{"compound": "Fe₄Rh₅Zn (110) surface", "space_group": "P4/mmm", "system": "8.4 Å thin film", "method": "DFT-HSE06", "theoretical band gap [eV]": 0.0}
{"compound": "InMnScSe₃ (110) surface", "space_group": "Cmcm", "system": "3.7 Å thin film", "method": "PET-OMat-S (machine-learned potential)", "remark": "not the ground state", "E_surf [J/m²]": 0.5}
{"compound": "LaO₈ScTa₂", "space_group": "P2", "method": "DFT-PBEsol", "remark": "doubtful", "harmonic mean of the directional hole effective masses [m0]": 1.613}
{"compound": "F₆NaSrV", "space_group": "P312", "system": "neutral missing F atom, simulation box of 27 atoms", "method": "DFT-PBEsol", "M_tot per cell [μ_B]": 7, "maximum atom-resolved spin moment [μ_B]": 1.924}
{"compound": "Ge₂Pt₅Si₃Ti₅", "space_group": "Imm2", "method": "DD-RSH-CAM+SOC", "theoretical largest gap near E_F [eV]": 1.417, "theoretical energy gap between occupied and unoccupied states [eV]": 1.417}
{"compound": "Au₈Pt (001) surface", "space_group": "I4/mmm", "system": "6.1 Å thin film", "method": "DFT-PBEsol", "theoretical band gap [eV]": 0.0}
{"compound": "Ba₂NaNi₃O₆", "space_group": "Fmmm", "system": "neutral missing Ba atom (10-fold site), simulation box of 24 atoms", "method": "DFT-PBEsol", "M_tot per cell [μ_B]": 4, "maximum atom-resolved spin moment [μ_B]": 0.546}
{"compound": "N₂TeZr₂ (112̄0) surface", "space_group": "P6₃/mmc", "system": "3.7 Å thin film", "method": "HISS", "E_vac − E_VBM [eV]": 6.2}